DFT results

[PET-OMat-S (machine-learned potential)] GaHg₅Mn₂ (Pbam, no. 55) (remark: not the ground state): K0 = 35 GPa
[N12] Cs2K2ZnBi2 (R-3m): K0 = 9 GPa
[PET-OMat-S (machine-learned potential)] Mo₄NbW₂ (I4mm, no. 107): K0 = 250 GPa
[DFT (r2SCAN)] SeZr (P6̄2m, no. 189): K0 = 104 GPa